DFT results

V2Ir3Al (space group P4/mmm) | r2SCAN+SOC | computed bandgap: 0.00 eV
CoPt6Ni5 (space group Cmmm), (010) surface, 17.1 Å film | r2SCAN meta-GGA | net magnetization: 0.77 μB per atom
Al3Ga2P4Sb (space group Imm2), sulfur substituting for phosphorus (S_{P}) (site 3 of 4), 1/12 substitution | HSE06 hybrid DFT | computed largest Eg near the Fermi energy: 1.129 eV | computed E_LUMO − E_HOMO: 0.000 eV
Au3MnTi4 (space group P4/mmm), zirconium substituting for titanium (Zr_{Ti}) (13-fold site), 12.5% Zr doping | PBEsol+DMFT | highest long-lived on-site d-electron moment in the paramagnetic (PM) phase: 0.561 Bohr magnetons | max. instantaneous d moment: 1.823 Bohr magnetons
GeSi2Ti2V (space group Cmmm), (010) facet, film 4.3 angstroms in thickness | r2SCAN+rVV10 | surface energy γ: 1.28 J m⁻²
C3Ru2Ta2 (space group P-1) | DFT (PBEsol) | mean density of states in a window of roughly ±0.4 eV centred on EF: 0.389 states/eV per atom
Ba2CuO6W (space group I4/mmm), neutral vacant oxygen site (Va_{O}) (5-fold site), simulation box of 30 atoms | r2SCAN meta-GGA | computed E_LUMO − E_HOMO: 0.000 eV
MoNiPdPt (space group P4mm), neutral vacant molybdenum site (Va_{Mo}), simulation box of 32 atoms | optPBE-vdW | mean density of states in a window of roughly ±0.4 eV centred on EF: 0.950 states/eV per atom
NiS3SnTi, 2D form | DFT-LDA | E_vac − EF: 4.21 eV
CrRbSe2 (space group P-3m1), (11-20) facet, film 3.8 angstroms in thickness | HSE06 hybrid DFT | maximum atom-resolved spin moment: 3.270 Bohr magnetons
WCr4Ga (space group F-43m), Pb substituting for Ga, 1 in 4 | MS2 | mean density of states in a window of roughly ±0.4 eV centred on EF: 0.676 states/eV per atom
GaHf5 (space group Cmmm), lithium substituting for gallium (Li_{Ga}), 1/6 substitution | r2SCAN meta-GGA | unit cell dimension a: 4.363 Å | unit-cell parameter b: 13.19 Å | lattice constant c: 4.345 Å | average distance from the dopant site to its 12 nearest neighbors: 3.102 Å | change in cell volume per atom: 0.459 %
NiRuY2 (space group P4/mmm), hafnium substituting for yttrium (Hf_{Y}), 1/16 substitution | HSE06 hybrid DFT | mean density of states in a window of roughly ±0.4 eV centred on EF: 0.362 states/eV per atom
Bi4GeSnTe8 (space group P2/m) | rVV10 | bulk elastic modulus: 35 GPa
Ag11CuSbSn3 (space group Pmm2), neutral vacant silver site (Va_{Ag}) (site 6 of 6), simulation box of 32 atoms | r2SCAN meta-GGA | mean outward relaxation of the nearest neighbours around the defect: -0.042 Å | largest displacement of a host atom: 0.072 Å
Sc3As2S, (010) film, about 8 Å thick, with La for the outermost Sc | HSE06 hybrid DFT | mean density of states in a window of roughly ±0.2 eV centred on EF: 0.321 states/eV per atom